Relaxed structures from a DFT study of interstitial O near the interface of Al2O3 on Si(001)

They can include metastable forms and reference structures, such as a clean host or a free molecule. Learned potentials proposed many of the starting structures, and made any amorphous part.

A periodic cell (Al54H4O94Si104), relaxed in r2SCAN:
256
Lattice="10.8885 0 0 0 10.8885 0 0.0498 0.3116 31.9149" pbc="T T T"
O 1.413 4.256 0.047
O 3.853 7.027 0.014
Si 8.327 2.484 0.488
Si 0.177 5.286 0.531
Si 4.962 5.904 0.462
Si 5.996 10.368 0.486
Si 7.743 8.703 0.641
Si 10.669 0.383 0.659
Si 2.513 3.183 0.693
Si 2.968 8.222 0.716
Si 6.653 6.919 1.71
Si 6.833 1.291 1.831
Si 9.504 4.055 1.787
Si 1.393 1.532 1.945
Si 1.328 6.955 1.851
Si 9.494 9.659 1.911
Si 4.059 4.322 1.979
Si 4.303 9.623 1.991
Si 7.953 5.379 2.91
Si 5.473 2.801 3.126
Si 2.874 0.178 3.207
Si 0.145 8.431 3.242
Si 8.207 0.132 3.344
Si 10.867 2.855 3.311
Si 2.695 5.662 3.32
Si 5.558 8.232 3.367
O 8.837 6.504 3.666
Si 6.794 4.152 4.529
Si 4.156 1.538 4.594
Si 1.364 4.257 4.642
Si 1.506 9.76 4.584
Si 9.563 1.499 4.685
Si 4.107 6.957 4.677
Si 6.904 9.622 4.706
Si 9.775 7.211 4.782
Si 5.509 5.57 5.943
Si 0.098 0.165 5.982
Si 5.51 0.16 5.977
Si 2.777 2.894 5.959
Si 8.2 2.904 5.971
Si 0.085 5.636 6.047
Si 2.785 8.36 5.998
Si 8.28 8.385 6.132
Si 4.146 4.247 7.326
Si 9.564 4.265 7.348
Si 6.869 6.936 7.345
Si 1.432 1.534 7.35
Si 6.864 1.535 7.354
Si 1.452 6.999 7.391
Si 4.144 9.703 7.359
Si 9.647 9.754 7.42
Si 2.773 0.16 8.718
Si 8.252 0.206 8.737
Si 0.044 2.889 8.7
Si 5.489 2.897 8.697
Si 2.818 5.613 8.713
Si 8.221 5.604 8.729
Si 5.508 8.319 8.7
Si 0.081 8.351 8.743
Si 4.137 1.528 10.046
Si 1.419 4.255 10.042
Si 9.592 1.548 10.125
Si 6.86 4.24 10.077
Si 4.167 6.961 10.095
Si 9.582 6.999 10.065
Si 1.421 9.698 10.117
Si 6.889 9.686 10.051
Si 5.536 0.192 11.375
Si 2.757 2.864 11.394
Si 0.059 5.632 11.384
Si 2.781 8.31 11.441
Si 0.045 0.158 11.493
Si 8.189 2.885 11.467
Si 5.557 5.623 11.46
Si 8.227 8.336 11.452
Si 4.174 4.189 12.704
Si 9.553 4.314 12.73
Si 4.2 9.704 12.689
Si 1.418 1.536 12.823
Si 1.394 6.948 12.797
Si 6.843 1.495 12.851
Si 6.921 6.978 12.87
Si 9.536 9.695 12.866
Si 2.832 5.528 14.019
Si 10.852 2.954 14.071
Si 5.54 8.431 14.114
Si 2.865 11.003 14.074
Si 5.457 2.87 14.179
Si 8.284 5.585 14.25
Si 10.886 8.286 14.181
Si 8.159 0.155 14.29
Si 4.156 6.983 15.269
Si 1.453 4.2 15.376
Si 1.444 9.684 15.38
Si 9.504 1.668 15.533
Si 4.107 1.482 15.572
Si 6.833 4.202 15.551
Si 9.606 6.952 15.701
Si 6.773 9.687 15.729
Si 0.465 0.614 16.423
Si 2.165 2.291 16.582
Si 2.677 8.145 16.627
Si 5.688 5.91 16.655
Si 0.524 5.811 16.767
Si 7.975 8.102 17.038
Si 5.591 0.431 17.102
Si 7.956 2.729 17.055
O 1.58 7.021 17.174
O 6.854 6.906 17.301
O 6.964 1.384 17.519
H 4.888 5.369 17.771
O 3.602 8.726 17.804
H 0.151 0.324 17.851
O 2.198 2.354 18.245
O 0.43 5.036 18.207
O 8.52 8.751 18.407
O 8.292 3.345 18.486
O 5.19 0.369 18.739
Al 1.608 0.844 19.283
Al 1.061 3.621 19.25
O 1.497 10.019 19.275
Al 7.019 0.879 19.414
Al 3.737 8.259 19.458
O 8.78 0.604 19.605
O 2.503 4.667 19.589
O 5.439 7.611 19.596
O 0.34 2.046 19.683
O 5.426 4.688 19.821
Al 1.165 6.043 19.753
O 7.925 5.61 19.861
Al 8.646 9.632 19.941
Al 6.263 6.15 20.028
O 2.253 7.467 20.003
O 10.694 7.201 20.093
Al 7.627 3.773 20.152
O 6.58 2.288 20.319
O 6.906 10.158 20.325
Al 0.859 8.774 20.353
Al 4.433 11.083 20.423
O 2.887 1.035 20.51
Al 9.829 1.595 20.63
Al 3.91 4.417 20.567
O 0.279 4.673 20.574
Al 9.125 6.626 20.705
O 4.285 9.387 20.709
O 10.174 9.622 20.806
Al 6.029 8.699 20.976
O 8.081 8.101 21.089
O 9.072 3.128 21.167
O 4.133 3.023 21.621
O 6.108 6.608 21.781
O 5.226 0.719 21.927
O 10.61 0.921 22.046
O 3.41 5.486 21.994
Al 2.809 1.899 22.056
Al 5.849 2.487 22.065
O 6.928 4.046 22.052
Al 10.435 4.423 22.142
O 1.382 9.202 22.108
O 9.085 5.682 22.234
O 1.518 3.106 22.364
Al 10.645 10.023 22.517
Al 4.654 6.453 22.747
O 6.221 9.123 22.742
O 7.368 1.656 22.907
Al 8.206 8.432 22.893
Al 6.672 10.917 22.91
Al 8.326 3.105 22.974
Al 2.172 4.634 22.962
O 0.72 5.594 23.05
Al 7.222 5.563 23.096
O 9.996 8.29 23.175
O 2.175 0.888 23.332
O 3.983 7.949 23.259
O 8.356 10.205 23.255
O 10.07 3.161 23.45
Al 2.428 8.753 23.406
Al 0.427 1.799 23.508
Al 10.9 6.974 23.943
O 5.288 2.712 23.959
O 5.484 5.554 23.982
O 7.654 7.133 23.959
O 10.759 10.797 24.245
O 7.943 4.331 24.307
Al 4.981 9.163 24.274
O 2.988 4.107 24.41
O 5.738 10.811 24.501
O 1.463 7.824 24.568
Al 4.746 4.187 24.696
O 3.204 9.749 24.713
Al 9.143 10.464 24.839
Al 2.142 0.427 25.083
Al 5.069 1.404 25.081
O 1.034 2.04 25.294
O 10.241 6.141 25.349
Al 8.862 5.045 25.588
Al 7.398 7.662 25.648
O 5.708 8.272 25.642
O 3.443 1.561 25.701
O 8.557 9.027 25.702
Al 2.308 3.147 25.843
O 8.565 0.591 26.185
Al 1.992 8.418 26.193
O 7.713 6.077 26.443
O 1.432 10.199 26.43
O 4.472 4.318 26.471
O 1.83 4.892 26.523
O 5.871 1.994 26.553
O 3.462 7.416 26.743
O 9.866 4.206 26.805
Al 0.268 5.721 26.904
Al 3.366 5.681 27.038
Al 7.353 1.351 27.164
O 0.792 7.495 27.172
Al 5.174 8.089 27.406
Al 8.228 9.733 27.365
Al 4.707 2.832 27.657
O 2.716 2.872 27.732
O 7.247 8.27 27.677
Al 0.405 10.839 27.736
Al 9.67 2.961 27.988
O 9.936 9.699 27.966
O 7.958 2.637 28.152
O 5.647 6.524 28.249
Al 7.606 6.569 28.169
O 7.048 10.871 28.208
O 10.607 1.497 28.327
O 4.671 9.406 28.367
O 9.429 6.863 28.526
Al 10.642 8.103 28.48
O 0.503 5.201 28.673
O 4.421 1.33 28.77
O 3.293 5.261 28.817
Al 2.691 1.522 28.947
O 5.586 3.754 28.92
Al 1.891 4.169 28.873
O 1.795 10.917 28.922
Al 5.448 10.73 29.11
O 7.944 5.204 29.297
Al 4.976 5.371 29.376
Al 7.262 3.612 29.5
Al 9.8 5.387 29.616
O 9.894 3.49 29.683
O 1.628 2.668 29.895
O 0.593 8.54 29.871
Al 10.831 2.035 30.168
Al 1.402 9.916 30.363
O 5.702 10.864 30.832
O 0.392 0.391 31.014
O 5.444 5.505 31.005
O 7.485 3.081 31.108
O 10.267 6.023 31.158
H 8.243 8.69 31.167
H 3.392 2.891 31.528
O 2.577 9.643 31.549
O 9.729 1.882 31.826

A periodic cell (Al54H4O94Si104, charge -2), relaxed in r2SCAN:
256
Lattice="10.8885 0 0 0 10.8885 0 0.0498 0.3116 31.9149" pbc="T T T"
O 4.065 7.137 0.143
O 9.454 7.045 0.211
Si 8.329 2.563 0.542
Si 2.934 3.118 0.519
Si 10.58 5.912 0.533
Si 8.302 8.256 0.517
Si 6.174 10.275 0.48
Si 5.134 5.956 0.554
Si 10.72 0.478 0.67
Si 3.084 8.323 0.721
Si 6.817 1.308 1.817
Si 1.484 1.691 1.826
Si 9.482 4.254 1.817
Si 1.409 7.011 1.789
Si 6.81 7.044 1.844
Si 9.526 9.727 1.869
Si 4.208 4.333 2.007
Si 4.349 9.799 1.962
Si 2.827 0.245 3.168
Si 5.598 2.872 3.191
Si 0.028 2.958 3.201
Si 8.146 5.613 3.191
Si 2.722 5.654 3.246
Si 0.089 8.383 3.182
Si 8.205 0.157 3.3
Si 5.537 8.354 3.332
Si 9.57 6.998 4.527
Si 1.45 9.755 4.542
Si 4.165 1.579 4.571
Si 9.592 1.56 4.586
Si 1.385 4.288 4.605
Si 6.869 4.25 4.611
Si 4.118 6.992 4.611
Si 6.894 9.682 4.688
Si 0.074 0.194 5.925
Si 2.775 2.914 5.936
Si 5.482 5.612 5.947
Si 0.029 5.656 5.944
Si 2.775 8.38 5.942
Si 5.497 0.195 5.966
Si 8.238 2.911 5.969
Si 8.257 8.318 5.99
Si 1.421 1.542 7.311
Si 6.868 1.55 7.332
Si 4.126 4.269 7.31
Si 9.586 4.279 7.327
Si 1.412 7.013 7.305
Si 6.853 6.965 7.323
Si 4.135 9.711 7.327
Si 9.613 9.722 7.307
Si 2.764 0.171 8.683
Si 8.239 0.175 8.68
Si 0.052 2.899 8.681
Si 5.486 2.919 8.671
Si 2.776 5.634 8.666
Si 8.216 5.619 8.692
Si 5.499 8.342 8.684
Si 0.063 8.369 8.678
Si 4.131 1.54 10.015
Si 1.415 4.268 10.026
Si 9.577 7.017 10.026
Si 6.878 9.699 10.04
Si 9.579 1.537 10.073
Si 6.855 4.257 10.05
Si 4.143 6.972 10.056
Si 1.404 9.707 10.074
Si 5.524 0.207 11.358
Si 2.757 2.876 11.376
Si 8.178 2.882 11.429
Si 0.045 5.645 11.358
Si 5.54 5.634 11.43
Si 2.766 8.323 11.41
Si 8.221 8.342 11.43
Si 0.035 0.165 11.46
Si 4.174 4.197 12.693
Si 9.54 4.316 12.699
Si 4.185 9.715 12.671
Si 1.409 1.544 12.797
Si 6.831 1.508 12.835
Si 1.385 6.958 12.773
Si 6.908 6.986 12.847
Si 9.528 9.704 12.845
Si 10.839 2.959 14.048
Si 2.823 5.537 14
Si 5.529 8.44 14.097
Si 2.855 11.018 14.063
Si 5.452 2.879 14.18
Si 8.269 5.584 14.227
Si 10.883 8.298 14.163
Si 8.146 0.163 14.272
Si 4.152 6.986 15.257
Si 1.441 4.205 15.354
Si 1.442 9.693 15.371
Si 9.492 1.672 15.518
Si 4.091 1.494 15.579
Si 6.834 4.204 15.557
Si 9.595 6.96 15.674
Si 6.758 9.701 15.721
Si 0.453 0.618 16.411
Si 2.141 2.304 16.586
Si 2.676 8.15 16.618
Si 0.515 5.819 16.74
Si 5.682 5.914 16.651
Si 7.968 8.111 17.021
Si 5.575 0.442 17.119
Si 7.956 2.722 17.069
O 1.568 7.031 17.142
O 6.844 6.921 17.282
O 6.95 1.387 17.53
H 0.129 0.332 17.838
H 4.889 5.375 17.773
O 3.597 8.71 17.81
O 2.144 2.37 18.249
O 0.427 5.044 18.175
O 8.52 8.754 18.385
O 8.322 3.326 18.497
O 5.167 0.38 18.756
Al 1.583 0.854 19.293
Al 0.973 3.634 19.276
O 1.472 10.029 19.275
Al 6.998 0.86 19.443
Al 3.729 8.238 19.467
O 8.756 0.579 19.614
O 5.425 7.582 19.625
O 0.305 2.033 19.712
O 2.413 4.658 19.664
O 5.325 4.705 19.832
Al 1.119 6.052 19.758
O 7.9 5.567 19.889
Al 8.628 9.587 19.948
O 2.229 7.466 19.993
Al 6.236 6.109 20.083
O 10.669 7.224 20.089
Al 7.677 3.736 20.189
O 6.576 2.293 20.322
O 6.894 10.116 20.308
Al 0.84 8.783 20.362
Al 4.392 0.204 20.455
O 2.847 1.048 20.532
O 0.101 4.727 20.51
Al 3.844 4.41 20.618
Al 9.805 1.54 20.665
Al 9.145 6.546 20.743
O 4.265 9.387 20.703
O 10.154 9.621 20.808
Al 6.008 8.684 20.985
O 8.086 8.055 21.098
O 9.081 3.079 21.203
O 4.101 3.002 21.656
O 6.114 6.588 21.819
O 5.252 0.704 21.921
O 3.409 5.498 22.03
O 10.552 0.88 22.09
Al 2.677 1.973 22.051
Al 5.835 2.486 22.101
O 6.932 4.032 22.063
O 1.351 9.186 22.122
O 1.462 3.267 22.204
Al 10.521 4.345 22.169
O 9.095 5.623 22.282
Al 10.585 9.977 22.541
O 6.205 9.107 22.742
Al 4.667 6.432 22.792
O 7.386 1.637 22.902
Al 8.179 8.388 22.912
Al 6.674 10.904 22.913
Al 8.332 3.097 23.004
Al 2.188 4.656 23.016
Al 7.221 5.536 23.14
O 0.732 5.61 23.05
O 9.975 8.256 23.184
O 8.35 10.17 23.232
O 2.031 0.973 23.323
O 3.976 7.92 23.272
Al 2.419 8.722 23.405
O 10.078 3.107 23.499
Al 0.291 1.652 23.657
O 5.351 2.722 23.987
O 5.484 5.516 24.009
Al 10.883 6.953 23.968
O 7.626 7.118 24.012
O 7.936 4.309 24.341
Al 4.964 9.167 24.28
O 10.68 10.771 24.28
O 2.999 3.978 24.387
O 5.78 10.798 24.514
O 1.452 7.822 24.588
O 3.222 9.815 24.571
Al 4.736 4.167 24.765
Al 9.049 10.483 24.858
Al 2.171 0.393 25.074
Al 5.094 1.396 25.087
O 10.213 6.106 25.345
O 0.992 1.946 25.39
O 3.449 1.507 25.57
Al 8.822 5.051 25.631
Al 7.339 7.665 25.719
O 5.631 8.245 25.667
O 8.472 9.062 25.713
Al 2.288 3.083 25.894
O 8.512 0.678 26.138
Al 1.91 8.325 26.266
O 1.802 4.875 26.372
O 1.466 10.129 26.43
O 4.474 4.381 26.521
O 7.705 6.085 26.517
O 5.812 2.002 26.593
O 9.835 4.188 26.809
O 3.376 7.354 26.829
Al 0.287 5.612 26.883
Al 7.309 1.367 27.178
Al 3.226 5.58 27.168
O 0.672 7.437 27.163
Al 5.073 8.057 27.446
Al 8.195 9.727 27.407
O 2.832 2.781 27.616
Al 4.674 2.861 27.724
O 7.222 8.266 27.675
Al 0.44 10.848 27.728
O 9.93 9.711 27.927
Al 9.644 2.93 27.979
O 7.914 2.65 28.164
O 7.025 10.872 28.201
O 10.564 1.468 28.326
Al 7.557 6.593 28.262
O 5.622 6.558 28.359
O 4.639 9.433 28.353
Al 10.606 8.115 28.495
O 0.496 5.232 28.635
O 9.347 6.96 28.749
O 4.422 1.369 28.899
O 1.806 11.03 28.921
Al 2.667 1.689 28.976
O 5.551 3.807 28.983
O 3.191 5.309 28.957
Al 5.411 10.743 29.144
O 7.96 5.191 29.323
Al 7.233 3.623 29.532
Al 4.899 5.405 29.484
Al 9.809 5.36 29.576
O 9.858 3.477 29.65
O 0.677 8.605 29.789
O 1.57 2.759 29.943
Al 1.669 4.695 29.912
Al 10.824 2.05 30.146
Al 1.45 9.989 30.338
O 5.811 10.773 30.834
O 0.368 0.412 31.016
O 0.049 5.548 30.98
H 8.042 8.912 31.014
O 7.499 3.125 31.144
O 5.556 5.588 31.06
O 2.46 4.635 31.488
O 2.648 9.648 31.48
H 3.823 2.434 31.687
O 9.771 1.997 31.88

A periodic cell (Al54H4O94Si104, charge -2), relaxed in r2SCAN:
256
Lattice="10.8885 0 0 0 10.8885 0 0.0498 0.3116 31.9149" pbc="T T T"
O 4.034 7.119 0.142
Si 8.36 2.589 0.534
Si 2.734 3.118 0.507
Si 5.902 10.531 0.521
Si 5.08 5.921 0.562
Si 7.498 8.82 0.59
Si 10.612 0.314 0.672
Si 10.525 6.18 0.668
O 9.834 7.672 0.69
Si 3.04 8.278 0.751
Si 9.597 9.205 1.529
Si 1.353 1.629 1.834
Si 9.476 4.337 1.81
Si 6.908 1.348 1.879
Si 1.475 6.965 1.921
Si 6.712 7.03 1.874
Si 4.127 4.276 1.964
Si 4.244 9.769 2.026
Si 8.387 0.037 3.166
Si 2.762 0.27 3.2
Si 5.555 2.851 3.172
Si 10.871 2.985 3.211
Si 8.121 5.646 3.201
Si 0.102 8.354 3.247
Si 2.771 5.609 3.317
Si 5.497 8.356 3.389
Si 4.145 1.573 4.584
Si 9.539 1.558 4.558
Si 1.37 4.269 4.626
Si 6.818 4.268 4.588
Si 9.562 6.99 4.562
Si 6.947 9.721 4.625
Si 1.403 9.78 4.581
Si 4.096 7 4.674
Si 0.034 0.234 5.937
Si 5.51 0.182 5.939
Si 8.201 2.92 5.944
Si 2.76 2.907 5.958
Si 0.014 5.638 5.964
Si 5.468 5.619 5.977
Si 8.237 8.332 5.986
Si 2.732 8.39 5.97
Si 1.405 1.542 7.33
Si 6.845 1.557 7.321
Si 4.106 4.27 7.326
Si 9.56 4.264 7.328
Si 1.383 7.01 7.325
Si 6.854 6.97 7.333
Si 4.134 9.714 7.317
Si 9.594 9.729 7.308
Si 2.76 0.167 8.684
Si 8.221 0.183 8.674
Si 0.032 2.898 8.689
Si 5.471 2.917 8.675
Si 2.757 5.636 8.678
Si 8.211 5.619 8.698
Si 5.486 8.341 8.683
Si 0.041 8.375 8.686
Si 4.118 1.539 10.019
Si 1.395 4.269 10.033
Si 9.564 7.018 10.035
Si 6.864 9.702 10.035
Si 9.565 1.533 10.077
Si 6.846 4.257 10.051
Si 4.132 6.972 10.059
Si 1.396 9.704 10.074
Si 5.514 0.206 11.359
Si 2.743 2.875 11.376
Si 8.168 2.881 11.431
Si 0.033 5.649 11.366
Si 5.531 5.633 11.43
Si 2.756 8.322 11.413
Si 8.207 8.345 11.431
Si 0.026 0.162 11.461
Si 4.165 4.194 12.691
Si 9.531 4.314 12.701
Si 4.177 9.712 12.671
Si 1.4 1.541 12.799
Si 6.824 1.505 12.835
Si 1.379 6.957 12.777
Si 6.899 6.984 12.847
Si 9.521 9.7 12.844
Si 10.833 2.958 14.047
Si 2.819 5.535 13.999
Si 5.521 8.438 14.097
Si 2.849 11.014 14.063
Si 5.446 2.876 14.178
Si 8.261 5.582 14.228
Si 10.876 8.295 14.165
Si 8.142 0.16 14.27
Si 4.147 6.982 15.256
Si 1.439 4.201 15.351
Si 1.437 9.689 15.372
Si 9.491 1.667 15.515
Si 4.091 1.487 15.576
Si 6.828 4.199 15.556
Si 9.592 6.954 15.674
Si 6.757 9.694 15.719
Si 0.451 0.616 16.412
Si 2.143 2.299 16.58
Si 5.678 5.911 16.649
Si 2.673 8.146 16.617
Si 0.515 5.815 16.739
Si 7.968 8.103 17.017
Si 5.579 0.436 17.114
Si 7.958 2.717 17.062
O 1.566 7.027 17.148
O 6.844 6.912 17.283
O 6.956 1.381 17.527
H 0.129 0.333 17.84
H 4.883 5.376 17.771
O 3.599 8.709 17.803
O 2.158 2.365 18.244
O 0.434 5.036 18.174
O 8.524 8.747 18.381
O 8.33 3.319 18.491
O 5.178 0.37 18.753
Al 1.595 0.848 19.284
Al 0.992 3.628 19.269
O 1.484 10.024 19.27
Al 7.011 0.852 19.435
Al 3.741 8.235 19.458
O 8.771 0.572 19.609
O 5.437 7.579 19.61
O 0.32 2.03 19.705
O 2.433 4.654 19.651
Al 1.136 6.047 19.746
O 5.349 4.694 19.825
O 7.917 5.561 19.877
Al 8.643 9.581 19.942
O 2.245 7.461 19.99
Al 6.253 6.107 20.061
O 10.685 7.218 20.078
Al 7.688 3.73 20.18
O 6.592 2.284 20.318
O 6.909 10.11 20.309
Al 0.855 8.775 20.355
Al 4.405 11.084 20.448
O 2.86 1.04 20.524
O 0.129 4.721 20.512
Al 3.863 4.404 20.606
Al 9.82 1.535 20.656
Al 9.162 6.538 20.729
O 4.277 9.378 20.699
O 10.169 9.612 20.804
Al 6.02 8.674 20.978
O 8.107 8.047 21.088
O 9.096 3.074 21.196
O 4.117 2.997 21.645
O 6.128 6.587 21.797
O 5.265 0.698 21.914
Al 2.697 1.964 22.042
O 3.426 5.491 22.02
O 10.578 0.876 22.078
Al 5.852 2.478 22.088
O 6.95 4.023 22.058
O 1.369 9.184 22.117
O 1.482 3.255 22.21
Al 10.533 4.343 22.166
O 9.11 5.614 22.268
Al 10.606 9.974 22.533
O 6.218 9.101 22.732
Al 4.686 6.428 22.775
O 7.403 1.628 22.898
Al 8.209 8.378 22.895
Al 6.692 10.895 22.897
Al 8.35 3.088 22.995
Al 2.202 4.655 23.006
Al 7.246 5.526 23.128
O 0.743 5.604 23.056
O 10.001 8.249 23.185
O 8.368 10.16 23.217
O 2.058 0.963 23.317
O 3.991 7.913 23.262
Al 2.438 8.719 23.399
O 10.097 3.099 23.492
Al 0.316 1.65 23.642
O 5.362 2.717 23.968
O 5.507 5.511 23.991
Al 10.907 6.949 23.983
O 7.644 7.108 23.982
O 7.972 4.301 24.336
Al 4.986 9.163 24.262
O 10.691 10.775 24.272
O 3.009 3.999 24.393
O 5.803 10.792 24.502
O 1.478 7.82 24.588
O 3.245 9.808 24.569
Al 4.757 4.163 24.741
Al 9.068 10.452 24.845
Al 2.201 0.396 25.068
Al 5.128 1.393 25.076
O 1.018 1.952 25.375
O 10.244 6.107 25.369
O 3.483 1.508 25.569
Al 8.861 5.039 25.635
O 5.656 8.245 25.646
Al 7.356 7.646 25.683
O 8.507 9.019 25.686
Al 2.298 3.097 25.884
O 8.504 0.592 26.17
Al 1.952 8.33 26.259
O 1.816 4.883 26.415
O 1.484 10.132 26.414
O 4.507 4.372 26.497
O 7.697 6.061 26.472
O 5.867 2.009 26.57
O 3.422 7.358 26.816
O 9.872 4.21 26.861
Al 0.305 5.635 26.947
Al 3.283 5.59 27.132
Al 7.334 1.354 27.204
O 0.736 7.438 27.178
Al 5.131 8.062 27.437
Al 8.206 9.731 27.367
O 2.841 2.785 27.598
O 7.228 8.262 27.646
Al 4.697 2.855 27.687
Al 0.444 10.822 27.724
O 9.937 9.693 27.902
Al 9.693 2.937 28.021
O 7.968 2.632 28.179
Al 7.581 6.572 28.206
O 7.04 10.863 28.235
O 10.589 1.455 28.328
O 5.657 6.541 28.326
O 4.673 9.406 28.382
Al 10.614 8.103 28.474
O 9.379 6.9 28.587
O 0.55 5.25 28.746
O 4.439 1.347 28.797
Al 2.694 1.604 28.894
O 3.28 5.248 28.916
O 1.825 10.96 28.902
O 5.589 3.775 28.96
Al 5.415 10.749 29.14
O 7.958 5.187 29.3
Al 7.262 3.609 29.527
Al 4.978 5.384 29.456
Al 9.796 5.385 29.608
O 9.925 3.482 29.696
Al 1.829 4.517 29.74
O 0.64 8.594 29.789
O 1.628 2.665 29.873
Al 10.855 2.016 30.175
Al 1.428 9.961 30.348
O 5.622 10.971 30.856
O 0.372 0.403 30.999
O 7.514 3.131 31.141
O 5.526 5.567 31.063
O 10.436 5.93 31.098
H 7.72 8.713 31.073
O 2.158 4.6 31.46
O 2.594 9.602 31.517
H 3.681 2.501 31.652
O 9.73 1.921 31.89
